With AM05, we obtain for MgFeC2O6 in No. 148 a mean density of states in a window of roughly ±0.4 eV centred on EF of 0.398 states/eV per atom, a near-EF spin polarization of -100 % and a largest local magnetic moment (spin contribution) of 3.584 μB. With DFT-LDA, we obtain for UFe2P2 in No. 139 a mean density of states in a window of roughly ±0.4 eV centred on EF of 1.528 states/eV per atom and a largest local magnetic moment (spin contribution) of 0.000 μB. With r2SCAN meta-GGA, we obtain for N substituting for S in famatinite Cu3SbS4 in I-42m (6.25% N) a mean density of states in a window of roughly ±0.4 eV centred on EF of 0.321 states/eV per atom. Calculations on Mg incorporated on the Ta sublattice (6-fold site) in Ta4AlC3 in No. 194 (4.17% Mg) with HSE06 hybrid DFT yield a mean density of states in a window of roughly ±0.4 eV centred on EF of 0.203 states/eV per atom.